compound, symmetry, method, remark, result
Ga3BAsBi3, Cm, PET-OMAD-S (machine-learned potential), -, "G_VRH 24.70 GPa; Young's modulus (Voigt–Reuss–Hill average) 63.91 GPa; ω_max(Γ) of the simulation cell 529.7 cm⁻¹; mixing enthalpy with respect to I-42m Ga4AsBi3 and I-42m B4AsBi3 34.77 meV/atom; isotropic Poisson ratio (VRH) 0.293; speed of sound (longitudinal, polycrystalline) 3.396 km s⁻¹"
Ba2PdPtH8, No. 12, PET-MAD-S 1.6 (machine-learned potential), -, "G_VRH 12.56 GPa; Young's modulus (Voigt–Reuss–Hill average) 33.21 GPa; isotropic Poisson ratio (VRH) 0.321; speed of sound (longitudinal, polycrystalline) 2.886 km s⁻¹; isotropic aggregate VS 1.481 km s⁻¹; Debye temperature ΘD from the average sound velocity 204.3 K"
chalcopyrite MgGeP2, -, DFT-r2SCAN, -, G_VRH 35.73 GPa; Young's modulus (Voigt–Reuss–Hill average) 92.04 GPa; C11 113.8 GPa; C12 51.47 GPa; C13 59.01 GPa; C33 88.02 GPa
BaRuNiGe2, No. 119, SevenNet-0 (machine-learned potential), doubtful: it relaxed to a cell whose proportions differ from the given one's by over 8%, G_VRH 21.99 GPa; Young's modulus (Voigt–Reuss–Hill average) 58.61 GPa; C11 105.0 GPa; C12 44.97 GPa; C13 47.44 GPa; C33 59.41 GPa
Ca2ZnO3, No. 164, rigid-ion Morse (force field), -, G_VRH 54.50 GPa; Young's modulus (Voigt–Reuss–Hill average) 143.7 GPa; C11 178.7 GPa; C12 112.0 GPa; C13 92.95 GPa; C33 232.8 GPa
NbMo2Pt, No. 131, MACE-MPA-0 (machine-learned potential), -, G_VRH 71.17 GPa; Young's modulus (Voigt–Reuss–Hill average) 193.4 GPa; C11 390.3 GPa; C12 145.1 GPa; C13 152.3 GPa; C33 375.2 GPa
Li2ReCl6, No. 148, HSE06+D3(BJ), -, G_VRH 12.23 GPa; Young's modulus (Voigt–Reuss–Hill average) 30.57 GPa; C11 54.93 GPa; C12 13.88 GPa; C13 7.18 GPa; C33 28.50 GPa
NiAs-type ScTe, -, PET-OMAD-S (machine-learned potential), -, G_VRH 26.09 GPa; Young's modulus (Voigt–Reuss–Hill average) 68.85 GPa; C11 87.22 GPa; C12 36.04 GPa; C13 67.27 GPa; C33 89.42 GPa